First-principles data

- tetragonal FeRhPd₂ in P4mm: r2SCAN Bader volume averaged over Fe sites 10.1 Å^3, Bader volume averaged over Rh sites 15.5 Å^3, Bader volume averaged over Pd sites 15.7 Å^3
- triclinic Rb₄PdP₂Se₈ in P-1: r2SCAN+rVV10 calculated bandgap 1.5 eV
- tetragonal Sr₂Pd₃AgAl₄ in P-4m2: r2SCAN Re ε_r at 633 nm wavelength -13, dielectric loss factor ε″ at 633 nm wavelength 12
- ScPdZn3 in Pm-3m: r2SCAN V_zz at the Sc nucleus 2.75 ×10²¹ V/m², EFG asymmetry parameter η at the Sc site 0.00, Sc NQCC (absolute value) 14.6 MHz, position of the highest-frequency peak in the scandium NQR spectrum 3.14 MHz
- monoclinic Y₂ZrTe₄ in C2/m: r2SCAN+rVV10 shear modulus 28.5 GPa, E 72.0 GPa, Poisson's ratio 0.26, volumetric mass density 5.95 g/cm^3, bulk modulus of elasticity 49.3 GPa, universal anisotropy factor A_U 1.0
- tetragonal ordered Zr₀.₅Ti₂.₅Zn₂ in P4/mmm: r2SCAN L* 79, CIELAB red-green coordinate a* 1, b* value 1, chroma C* 1
- matlockite-type SrIF: r2SCAN+rVV10 heat of formation -3.2 eV atom⁻¹
- rhombohedral Ba₄Cr₂WMoO₁₂ in R-3m: r2SCAN+U volumetric mass density 7.19 g/cm^3
- NaGaW2O8 in P2/c: r2SCAN Ga NQCC (absolute value) 10.0 MHz, position of the highest-frequency peak in the gallium NQR spectrum 5.40 MHz, V_zz at the W nucleus 20.1 ×10²¹ V/m², EFG asymmetry parameter η at the W site 0.86
- rhombohedral Rb₂HgSnBr₆ in R-3, Mössbauer hyperfine parameters of 119Sn: r2SCAN+rVV10 Sn IS vs. CaSnO₃ or SnO₂ 3.96 mm/s, electric quadrupole splitting at the tin nucleus -0.11 mm/s, V_zz at the Sn nucleus 1.37 ×10²¹ V/m², EFG asymmetry parameter η at the Sn site 0.00
- KCrVBr6 in P-31c: r2SCAN+U+rVV10 shifted to the HSE06 gap calculated E_onset − E_g 0.02 eV, direct optical absorption onset E_onset at 10 μm⁻¹ 1.96 eV, optical absorption coefficient for vertical transitions at a wavelength of 589 nm 15 per μm, photovoltaic efficiency limit of a 0.5 μm film from direct optical transitions 12.6 %
- monoclinic FrSc(CO₃)₂ in C2/c: r2SCAN n(Sc 3d) per atom summed over filled states 1.2, mean energy of the filled scandium 3d states measured from the valence band edge -3.96 eV, n(C 2p) per atom summed over filled states 1.4, mean energy of the filled carbon 2p states measured from the valence band edge -6.17 eV, n(O 2p) per atom summed over filled states 4.8, mean energy of the filled oxygen 2p states measured from the valence band edge -3.14 eV
- triclinic TlHg₂InCl₄ in P1: r2SCAN+rVV10 n(Tl 6s) per atom summed over filled states 2.0, mean energy of the filled thallium 6s states measured from the valence band edge -5.05 eV, n(Tl 6p) per atom summed over filled states 0.9, n(Hg 5d) per atom summed over filled states 10, mean energy of the filled mercury 5d states measured from the valence band edge -5.75 eV, n(In 5s) per atom summed over filled states 0.8
- orthorhombic Pd₃Se in Immm: r2SCAN ρ × λ (worst axis) 14.9 ×10⁻¹⁶ Ω m²
- K2CoCr4O14·2H2O in P-1: r2SCAN+U elastic modulus c45 -5.2 GPa, elastic modulus c46 -2.0 GPa, elastic modulus c56 0.3 GPa
- C19H14F3N3 in P-1: r2SCAN+rVV10 shifted to the HSE06 gap real part of the refractive index at 589 nm with the electric field 49° off the b axis 1.54, RI at 589 nm (vibration direction 30° from a) 2.01, real part of the refractive index at 589 nm with the electric field 42° off the b axis 2.42